At the r2SCAN+rVV10 level, ordered Ta₀.₆Nb₀.₄C (Immm) shows a volume per atom of 11 Å3/atom.
At the DFT-PBEsol level, the (100) SrPdRuGe₂ surface (I-4m2) (6.3 Å film) shows a WF of 3.9 eV.
According to GAM, the (11-20) surface of Ca4Ag2ZnGa (R-3m) (7.7 Å film) (remark: doubtful) has a DOS within ~0.2 eV of EF of 0.854 states/eV per atom.
According to DFT (r2SCAN), MoRu₄Al₃ (P4/mmm) has a unit-cell parameter a of 4.253 Å and a unit-cell edge length c of 6.033 Å.
According to vdW-DF3-opt1, PdAu₂Sn₄ (C2/m) has a DOS within ~0.2 eV of EF of 0.347 states/eV per atom.
According to hybrid DFT (HSE06), the (100) Ba₂SrGe₆ surface (Immm) (4.7 Å film) has a theoretical band-gap energy of 0.9 eV.
According to hybrid DFT (HSE06), the (010) La₂PdNiCu surface (P2₁/m) (8.3 Å film) has a theoretical band-gap energy of 0.0 eV.
According to PET-OMat-S+D3(BJ) (machine-learned potential), a Sb atom occupying a Te lattice site in TeI₄ (P-1) (1 in 6) has a substitution energy E_sub of -0.4 eV.